Within HSE06, Au2 Bi1 Y2 (space group P4/mbm) is found to have a calculated band gap E_g of 0.0 eV.

Within HSE06, a (11-20)-oriented surface of C2 Ti1 V2 (space group R-3m) (10.3 Å thick) is found to have a calculated band gap E_g of 0.0 eV.

Within HSE06, a (010)-oriented surface of Ba1 Sn2 Te3 (space group P-1) (7.0 Å thick) is found to have a calculated band gap E_g of 0.8 eV.

Within HSE06, the (110) surface of RhPt2Zn3 (space group P4/mmm) (10.7 Å film) is found to have a calculated band gap E_g of 0.0 eV.

A (010)-oriented surface of Cs2 Se4 Sn2 Sr1 (space group C2/m) (8.5 Å thick) was studied in HISS (remark: doubtful: the cells may differ in a second way, such as a distortion that only some of them made, so their differences needn't come from the stated change), where its calculated band gap E_g equals 2.1 eV.

Within r2SCAN+rVV10, a (001)-oriented surface of Mo1 Nb1 Si1 (space group Pnma) (16.1 Å thick) is found to have a calculated band gap E_g of 0.0 eV.

Within HSE06, Ca1 Pb2 S3 Sn1 Te1 (space group Pm) is found to have a calculated band gap E_g of 0.8 eV.

The (010) surface of Sr3In4Ge2 (space group C2/m) (4.6 Å film) was studied in HSE06, where its calculated band gap E_g equals 0.0 eV.